First-principles data

Calculations on Si on C's site near the interface of nitrided SiO2 on the polar faces of 4H-SiC (0.7 Å into the 4H-SiC from interface 1, the Si face, (0001), of 4H-SiC against nitrided SiO2, at a site bonded to 4 Si) with DFT-r2SCAN (remark: one site in one model; includes a wider rearrangement of the stack; its rebonding leaves an atom further out short of a bond; not converged with the cell's size; the same calculation in HSE06 missed its lab check) yield a defect effective U parameter centered on charge state +3 of -1.12 eV.